Computed values

According to DFT-r2SCAN, Ag₃ScGeO₅ in Cmc2₁, No. 36 has a ρ_calc of 6.61 g/cm3, an energy relative to the most stable decomposition products of 36 meV atom⁻¹ and an energy of cohesion of 4.63 eV atom⁻¹.

According to r2SCAN+U, Ce₂Cl₄F in Ama2, No. 40 has a ρ_calc of 3.79 g/cm3 and an energy relative to the most stable decomposition products of 36 meV atom⁻¹.

At the DFT-r2SCAN level, Sr3AlWN5 in P1 shows a ρ_calc of 5.54 g/cm3, an energy relative to the most stable decomposition products of 122 meV atom⁻¹ and an energy of cohesion of 5.24 eV atom⁻¹.

At the DFT-r2SCAN level, CaV₄CoInSi in Pmm2, No. 25 shows a ρ_calc of 5.43 g/cm3, an energy relative to the most stable decomposition products of 64 meV atom⁻¹, an energy of cohesion of 4.45 eV atom⁻¹ and an electronic DOS g(EF) of 0.97 per eV per atom.

According to DFT-r2SCAN, Mo₅N₆ in P6₃/mcm, No. 193 (non-spin-polarized) has a ρ_calc of 8.17 g/cm3, an energy of cohesion of 5.77 eV atom⁻¹ and an electronic DOS g(EF) of 0.083 per eV per atom.

At the DFT-r2SCAN level, cyanogen chloride in Pmmn, No. 59 shows a ρ_calc of 1.62 g/cm3, an energy relative to the most stable decomposition products of 453 meV atom⁻¹ and an energy of cohesion of 4.22 eV atom⁻¹.

According to DFT-r2SCAN, Ti₆CuGa in P6̄m2, No. 187 has a ρ_calc of 5.46 g/cm3, an energy relative to the most stable decomposition products of 60 meV atom⁻¹, an energy of cohesion of 4.51 eV atom⁻¹ and an electronic DOS g(EF) of 0.72 per eV per atom.

According to DFT-r2SCAN, In2MoO3 in P21/c has a ρ_calc of 6.31 g/cm3, an energy relative to the most stable decomposition products of 54 meV atom⁻¹, an energy of cohesion of 4.68 eV atom⁻¹ and an electronic DOS g(EF) of 0.20 per eV per atom.

According to DFT-r2SCAN, Li₁₄ZnSn in P4/mmm, No. 123 has a ρ_calc of 1.56 g/cm3, an energy relative to the most stable decomposition products of 32 meV atom⁻¹, an energy of cohesion of 1.79 eV atom⁻¹ and an electronic DOS g(EF) of 0.40 per eV per atom.

At the r2SCAN+U level, IrV₂O₅ in C2/c, No. 15 shows a ρ_calc of 7.60 g/cm3, an energy relative to the most stable decomposition products of 110 meV atom⁻¹ and an electronic DOS g(EF) of 0.16 per eV per atom.

According to DFT-r2SCAN, NaReSiO₆ in P1̄, No. 2 has a ρ_calc of 4.01 g/cm3, an energy relative to the most stable decomposition products of 52 meV atom⁻¹ and an energy of cohesion of 5.65 eV atom⁻¹.

At the DFT-r2SCAN level, Tb2FeGa8 in P4/mmm shows a ρ_calc of 7.80 g/cm3, an energy relative to the most stable decomposition products of 20 meV atom⁻¹ and an electronic DOS g(EF) of 0.32 per eV per atom.

According to r2SCAN+rVV10, CuMgNiCoSe4 in P21/m has a ρ_calc of 6.14 g/cm3, an energy relative to the most stable decomposition products of 83 meV atom⁻¹ and an energy of cohesion of 3.87 eV atom⁻¹.

According to DFT-r2SCAN, Cs₂Sr(TeO₄)(TeO₃) in P3m1, No. 156 has a ρ_calc of 4.16 g/cm3, an energy relative to the most stable decomposition products of 60 meV atom⁻¹ and an energy of cohesion of 4.03 eV atom⁻¹.

At the DFT-r2SCAN level, FeGa2Sn in C2/m shows a ρ_calc of 6.30 g/cm3, an energy relative to the most stable decomposition products of 85 meV atom⁻¹, an energy of cohesion of 3.40 eV atom⁻¹ and an electronic DOS g(EF) of 0.25 per eV per atom.

According to DFT-r2SCAN, Ag₂AlSn₃Ge₃ in Pmma, No. 51 has a ρ_calc of 6.11 g/cm3, an energy relative to the most stable decomposition products of 48 meV atom⁻¹, an energy of cohesion of 3.39 eV atom⁻¹ and an electronic DOS g(EF) of 0.09 per eV per atom.

At the DFT-r2SCAN level, YScFe₂Si₂ in P4/nmm, No. 129 shows a ρ_calc of 4.89 g/cm3, an energy relative to the most stable decomposition products of 46 meV atom⁻¹, an energy of cohesion of 5.04 eV atom⁻¹ and an electronic DOS g(EF) of 0.54 per eV per atom.

According to r2SCAN+rVV10, BiSnCl₅ in P2₁, No. 4 has a ρ_calc of 4.27 g/cm3, an energy relative to the most stable decomposition products of 37 meV atom⁻¹ and an energy of cohesion of 2.98 eV atom⁻¹.

According to DFT-r2SCAN, V4MoS8 in Cm has a ρ_calc of 4.14 g/cm3, an energy relative to the most stable decomposition products of 66 meV atom⁻¹, an energy of cohesion of 4.80 eV atom⁻¹ and an electronic DOS g(EF) of 0.20 per eV per atom.

At the DFT-r2SCAN level, YIn₂N₃ in P6₃/mcm, No. 193 shows a ρ_calc of 5.95 g/cm3, an energy relative to the most stable decomposition products of 267 meV atom⁻¹ and an energy of cohesion of 4.33 eV atom⁻¹.

According to DFT-r2SCAN, GdCu3O3 in P2/c has a ρ_calc of 6.52 g/cm3, an energy relative to the most stable decomposition products of 37 meV atom⁻¹ and an energy of cohesion of 5.08 eV atom⁻¹.

At the r2SCAN+rVV10 level, NbCuSiSb in P1 shows a ρ_calc of 6.89 g/cm3, an energy relative to the most stable decomposition products of 72 meV atom⁻¹, an energy of cohesion of 4.96 eV atom⁻¹ and an electronic DOS g(EF) of 0.28 per eV per atom.

At the DFT-r2SCAN level, Y₂RuO₆ in P2₁2₁2₁, No. 19 shows a ρ_calc of 5.47 g/cm3, an energy relative to the most stable decomposition products of 62 meV atom⁻¹ and an energy of cohesion of 6.08 eV atom⁻¹.

According to r2SCAN+rVV10, BaIn₂BiSb in P2/m, No. 10 has a ρ_calc of 6.43 g/cm3, an energy relative to the most stable decomposition products of 15 meV atom⁻¹ and an energy of cohesion of 3.16 eV atom⁻¹.

At the r2SCAN+rVV10 level, ZnSn₂SiO₅ in P2₁/c, No. 14 shows a ρ_calc of 4.92 g/cm3, an energy relative to the most stable decomposition products of 103 meV atom⁻¹ and an energy of cohesion of 5.02 eV atom⁻¹.

According to DFT-r2SCAN, AlNbO₃ in C2/m, No. 12 has a ρ_calc of 5.03 g/cm3, an energy relative to the most stable decomposition products of 61 meV atom⁻¹ and an energy of cohesion of 6.60 eV atom⁻¹.

In the lab, RhBi (P63/mmc) shows a density of 12.5 g/cm³ (X-ray). At the r2SCAN+rVV10 level, NiAs-type RhBi in P63/mmc shows a ρ_calc of 12.49 g/cm3, an energy relative to the most stable decomposition products of -27 meV atom⁻¹, an energy of cohesion of 4.39 eV atom⁻¹ and an electronic DOS g(EF) of 0.57 per eV per atom.

According to DFT-r2SCAN, Ti3Cr2MnGe3 in Amm2 has a ρ_calc of 6.36 g/cm3, an energy relative to the most stable decomposition products of 14 meV atom⁻¹, an energy of cohesion of 4.47 eV atom⁻¹ and an electronic DOS g(EF) of 0.42 per eV per atom.

According to DFT-r2SCAN, ReMn₂GeC in P4/mmm, No. 123 has a ρ_calc of 9.91 g/cm3, an energy relative to the most stable decomposition products of 228 meV atom⁻¹, an energy of cohesion of 4.98 eV atom⁻¹ and an electronic DOS g(EF) of 0.64 per eV per atom.

As measured, ZrN (Fm-3m) has a density of 7.32 g/cm³ (theoretical density). As measured, ZrN (NaCl type, Fm-3m) has a cohesive energy of 7.25 eV per atom. At the DFT-r2SCAN level, zirconium nitride in P6₃/mmc, No. 194 (non-spin-polarized) shows a ρ_calc of 7.23 g/cm3, an energy of cohesion of 7.19 eV atom⁻¹ and an electronic DOS g(EF) of 0.10 per eV per atom.

At the DFT-r2SCAN level, fergusonite lutetium niobate shows a ρ_calc of 7.75 g/cm3, an energy relative to the most stable decomposition products of -105 meV atom⁻¹ and an energy of cohesion of 7.11 eV atom⁻¹.

According to DFT-r2SCAN, SrScCoRuAg in I4/mmm, No. 139 has a ρ_calc of 5.74 g/cm3, an energy relative to the most stable decomposition products of 304 meV atom⁻¹, an energy of cohesion of 3.98 eV atom⁻¹ and an electronic DOS g(EF) of 0.75 per eV per atom.